compound & symmetry & theory & remark & net moment [μB/atom] \\
\hline
AlNi₃Ca₃ & #63 & r2SCAN & - & 0.00 \\
Mg₂AsN₃ & #36 & r2SCAN & - & 0.00 \\
SrLiSb₂ & #129 & r2SCAN+rVV10 & - & 0.00 \\
MnBaSe₂ & #62 & r2SCAN+rVV10 & - & 0.00 \\
MgP2 & Pna21 & HSEsol & - & 0.00 \\
Cr2B & I4/mcm & revTPSS & - & 0.00 \\
rutile-type ZrO2 & P42/mnm & r2SCAN & - & 0.00 \\
ZnNdSbO & #129 & r2SCAN & 4f moments left out & 0.00 \\
W₂ThO₈ & #15 & r2SCAN & - & 0.00 \\
La₂SbS₅ & #55 & HSE06 & - & 0.00 \\
Ir₅Ba₂B₄ & #69 & r2SCAN & - & 0.00 \\
Al₃AuLa & #107 & r2SCAN & - & 0.00 \\
In₃Pd₃Mg₂ & #166 & r2SCAN & - & 0.00 \\
CdBaF₄ & #36 & r2SCAN+rVV10 & - & 0.00 \\
SnHgAg₂TeSe₃ & #1 & HSE06 & - & 0.00 \\
Ti₃Pb₂O₈ & #12 & r2SCAN & - & 0.00 \\
Al₂SiTe & #12 & r2SCAN+rVV10 & - & 0.00 \\
Sb2Se & P-3m1 & r2SCAN+D4 & - & 0.00 \\
Mn3CoSi & P213 & PBEsol & the magnetic order is undecided & 0.25 \\
CsLuCdTe3 & Cmcm & r2SCAN+rVV10 & - & 0.00 \\
Ba3Lu4O9 & R32 & r2SCAN & - & 0.00 \\
Mn₆NdGe₆ & #191 & r2SCAN & 4f moments left out; the magnetic order is undecided & 0.00 \\
ZrFeSi & Pnma & r2SCAN & - & 0.67 \\
TiGe₂O₆ & #136 & r2SCAN+U & - & 0.00 \\